Computed values

We ran scalar-relativistic ωB97M-V on the isolated neutral As–Re diatomic system (lowest electronic state found, head-on collision, by centre-of-mass energy) (remark: not checked against measurements; lacks spin-orbit coupling, which matters here) and found that its distance of closest approach (at 1 eV) is 1.811 Å, its distance of closest approach (at 3 eV) is 1.737 Å, its distance of closest approach (at 10 eV) is 1.596 Å, its distance of closest approach (at 30 eV) is 1.404 Å, its distance of closest approach (at 100 eV) is 1.141 Å and its distance of closest approach (at 300 eV) is 0.902 Å.

When layered hexagonal phase of GaN with an yttrium cation fraction of 33.3%, constrained to stay flat (clamped to the wurtzite phase's (0001) plane at -2% biaxial strain, one quasi-random Ga32Y16N48 cell) is calculated with r2SCAN (remark: not checked against measurements), the lattice constant a is 3.337 Å and the lattice constant c is 5.710 Å.